{"formula": "intermetallic LaThAl2", "sg": "Amm2, #38", "xc": "r2SCAN meta-GGA", "density [g/cm³]": 6.23, "energy above competing phases [meV/atom]": 51, "cohesive energy [eV/atom]": 4.64, "states at Fermi level [per eV per atom]": 0.57}
{"formula": "CrVO4-type VInO4", "xc": "r2SCAN+U", "density [g/cm³]": 4.69, "lab value": "VInO4 (phase not stated): density = 4.61 g/cm³ (crystalline phase)"}
{"formula": "Lu2Cu(SO4)2(TeO3)2", "sg": "P-1", "xc": "r2SCAN meta-GGA", "largest atomic moment [μB]": 0.69, "magnetisation [T]": 0.00, "lead of parallel spins over the best other order [meV per magnetic atom]": -2}
{"formula": "FeMn2SbO6", "sg": "R3, #146", "xc": "r2SCAN+U", "computed least direct gap [eV]": 1.76}
{"formula": "sodium actinium chloride NaAcCl4", "sg": "I41/a, #88", "xc": "DFT (PBE)", "magnetic moment [μB/atom]": 0.0}
{"formula": "YbCrTeO6", "sg": "P-421m", "xc": "r2SCAN+U", "formation energy [eV/atom]": -2.2}
{"formula": "iron titanium oxide Fe2TiO4", "sg": "C2/m, #12", "xc": "r2SCAN+U", "formation energy [eV/atom]": -2.2, "lab value": "Fe2TiO4 (ulvöspinel, Fd-3m): formation enthalpy = -1493.8 kJ/mol (298.15 K)"}
{"formula": "lanthanum platinum boride LaPt2B2", "sg": "Fddd, #70", "xc": "r2SCAN meta-GGA", "magnetic moment [μB/atom]": 0.0}